{"compound": "intermetallic TaNb4W3", "space_group": "Pmna", "method": "r2SCAN", "optical absorption per unit volume of a small spherical particle in water between 400 and 700 nm [μm²/μm³]": 12, "optical absorption per unit volume of a small spherical particle in water between 700 and 1350 nm [μm²/μm³]": 4.7}